Calculated properties

- amorphous InGaZnO4, In atom (neighbours O at 2.11, 2.16, 2.22 and 2.27 Å; nearest metal In at 3.14 Å; 2.07 Å from the defect) with the most spin in its sphere at an O vacancy (charge +1; the missing O was bonded to 2 In and 2 Zn; nearest metals In at 2.1 Å, Zn at 2.4 Å, In at 2.4 Å, Zn at 2.8 Å and Zn at 3.8 Å): HSE06 on r2SCAN geometries (remark: a learned potential made the glass; it may ionize in a larger cell; this form is never the stable one in HSE06) s-orbital spin population in the atom's PAW sphere 0.169 electrons, p-projected spin density integrated over the atomic PAW sphere 0.045 electrons, d component of the site-projected spin magnetisation (PAW sphere) 0.006 electrons
- a-Ga-Zn-O (cation ratio Ga:Zn = 2:1), O atom (neighbours Ga at 1.85 Å (which has 3 O), Ga at 1.87 Å (4 O), Ga at 1.99 Å (5 O); 3.48 Å from the defect) at an O vacancy (charge +1; the missing O was bonded to 2 Ga and 1 Zn; nearest metals Ga at 1.8 Å, Zn at 2.4 Å, Ga at 3.0 Å, Ga at 3.1 Å and Ga at 3.2 Å): r²SCAN (remark: a learned potential made the glass; this form is never the stable one in HSE06) s-orbital spin population in the atom's PAW sphere 0.006 electrons, p-projected spin density integrated over the atomic PAW sphere 0.048 electrons
- amorphous Ga2O3, Ga atom (neighbours O at 1.86, 1.87, 1.88 and 1.88 Å; nearest metal Ga at 3.18 Å; 4.46 Å from the defect) at an O vacancy (charge +1; the missing O was bonded to 3 Ga; nearest metals Ga at 1.7 Å, Ga at 2.0 Å, Ga at 2.8 Å, Ga at 3.1 Å and Ga at 3.4 Å): HSE06 on r2SCAN geometries (remark: a learned potential made the glass; it may ionize in a larger cell; this form is never the stable one in HSE06) s-orbital spin population in the atom's PAW sphere 0.006 electrons, p-projected spin density integrated over the atomic PAW sphere 0.002 electrons, d component of the site-projected spin magnetisation (PAW sphere) 0.000 electrons
- amorphous In-Ga-Zn oxide (In:Ga:Zn = 1:1:2), Zn atom (neighbours O at 1.82, 1.91 and 2.13 Å; nearest metal Ga at 2.73 Å; 1.85 Å from the defect) at an O vacancy (charge +1; the missing O was bonded to 1 In and 3 Zn; nearest metals Zn at 1.9 Å, In at 1.9 Å, Zn at 2.3 Å, Zn at 2.5 Å and Zn at 3.5 Å): LAK on r2SCAN geometries (remark: a learned potential made the glass; this form is never the stable one in HSE06) s-orbital spin population in the atom's PAW sphere 0.016 electrons, p-projected spin density integrated over the atomic PAW sphere 0.038 electrons, d component of the site-projected spin magnetisation (PAW sphere) 0.025 electrons
- amorphous In-Ga-Zn oxide (In:Ga:Zn = 1:4:1), In atom (neighbours O at 2.06, 2.11, 2.14, 2.19, 2.23 and 2.49 Å; nearest metal Ga at 3.07 Å; 3.96 Å from the defect) at an O vacancy (charge +1; the missing O was bonded to 2 Ga; nearest metals Ga at 1.9 Å, Ga at 2.4 Å, Zn at 2.7 Å, Ga at 2.9 Å and Zn at 3.0 Å): HSE06 on r2SCAN geometries (remark: a learned potential made the glass; this form is never the stable one in HSE06) s-orbital spin population in the atom's PAW sphere 0.003 electrons, p-projected spin density integrated over the atomic PAW sphere 0.000 electrons, d component of the site-projected spin magnetisation (PAW sphere) 0.000 electrons
- In-Ga-Zn oxide (amorphous, 1:3:2 metal atomic ratio), O atom (neighbours Ga at 1.78 Å (which has 3 O), Zn at 1.96 Å (5 O), Zn at 2.03 Å (4 O); 3.0 Å from the defect) at an O vacancy (charge +1; the missing O was bonded to 1 In and 3 Ga; nearest metals Ga at 1.6 Å, Ga at 1.8 Å, Ga at 2.3 Å, In at 2.4 Å and Ga at 3.2 Å): HSE06 on r2SCAN geometries (remark: a learned potential made the glass; this form is never the stable one in HSE06) s-orbital spin population in the atom's PAW sphere 0.004 electrons, p-projected spin density integrated over the atomic PAW sphere 0.091 electrons
- amorphous In-Ga-Zn oxide (In:Ga:Zn = 1:3:6), In atom (neighbours O at 2.02, 2.03, 2.08 and 2.12 Å; nearest metal Zn at 3.11 Å; 2.03 Å from the defect) at an O vacancy (charge +1; the missing O was bonded to 1 In, 1 Ga and 2 Zn; nearest metals Ga at 1.8 Å, In at 2.0 Å, Zn at 2.1 Å, Zn at 2.1 Å and Zn at 3.5 Å): r²SCAN (remark: a learned potential made the glass; this form is never the stable one in HSE06) s-orbital spin population in the atom's PAW sphere 0.009 electrons, p-projected spin density integrated over the atomic PAW sphere 0.008 electrons, d component of the site-projected spin magnetisation (PAW sphere) 0.007 electrons
- In-Ga-Zn oxide (amorphous, 2:1:1 metal atomic ratio), O atom (neighbours Zn at 1.96 Å (which has 5 O), Zn at 1.96 Å (4 O), In at 2.18 Å (6 O), In at 2.33 Å (5 O); 2.32 Å from the defect) at interstitial H (charge 0; as H on metal; nearest metals Zn at 1.7 Å, In at 2.1 Å, Zn at 2.6 Å, In at 2.8 Å and In at 3.0 Å): LAK on r2SCAN geometries (remark: a learned potential made the glass; the structure isn't a minimum in HSE06; this form is never the stable one in HSE06) s-orbital spin population in the atom's PAW sphere 0.004 electrons, p-projected spin density integrated over the atomic PAW sphere 0.141 electrons